AuLaS₂ (space group #51) by B3LYP => theoretical widest band gap in the vicinity of the Fermi level 1.224 eV, theoretical HOMO-LUMO energy gap ΔE_HL 1.224 eV
Zr4InN3 (space group P63/mmc), neutral In interstitial, 48-atom cell, from the pure elements by BEEF-vdW (remark: doubtful: it includes the strain energy of another functional's geometry) => formation energy 4.8 eV
gold(0001) surface (space group #225), 9.8 Å film by HSE06 (remark: doubtful: it includes the strain energy of another functional's geometry) => surface energy σ 0.8 J/m² [expt.: Au (fcc, Fm-3m): mean surface energy = 1.4 J/m² (solid surface tension)]
Sn₂Cu₅Sc (space group #123), Y substituting for Sc, 1 in 4 by HSE06 => DOS within ~0.4 eV of E_F 0.247 states/eV per atom